ScZr2Au6 intermetallic (C2/m, No. 12), (010)-oriented surface, 7.7 Å film by r2SCAN+SOC -> computed band gap 0.0 eV
InGa3Se3S, freestanding sheet by optPBE-vdW -> conduction band minimum below the vacuum level 4.3 eV
nevskite (BiSe), tantalum substitutional on bismuth (site 1 of 3), 1 in 18 by r2SCAN+rVV10 (remark: doubtful: it includes the strain energy of another functional's geometry) -> substitution energy E_sub 0.5 eV
magnesium cadmium zinc oxide (Mg6CdZnO8) (Cmmm, No. 65), neutral oxygen vacancy (next to 2 Cd, 2 Mg and 2 Zn), 32-atom cell by DFT (r2SCAN) -> mean outward relaxation of the nearest neighbours around the defect -0.035 Å, largest displacement of a host atom 0.293 Å
Sr2MgZn (R3m), (11-20) surface, 4.7 Å film by SevenNet-0 (machine-learned potential) -> E_surf 0.4 J/m2
Ge2As2Te5 (P-3m1, No. 164) by DFT (LDA) -> computed largest eigenvalue gap in the neighborhood of the Fermi level 0.243 eV, computed HOMO-LUMO energy gap ΔEHL 0.243 eV
Nb6AgHg3 intermetallic (Amm2, No. 38) by PET-MAD-S 1.6 (machine-learned potential) -> GH 37.62 GPa, Hill-averaged Young's modulus 102.8 GPa, highest Gamma-point phonon wavenumber of the calculated cell 213.1 cm-1, E_mix (ref. Nb3Ag2 and Nb3Hg2, both I4/mmm) -12.18 meV per atom, Poisson's ratio νH in the Hill approximation 0.367, longitudinal wave velocity of the polycrystalline aggregate 3.995 km s⁻¹
Y4N2Te3 (C2/m), (010) surface, 8.1 Å film by PET-MAD-S 1.6 (machine-learned potential) -> E_surf 0.9 J/m2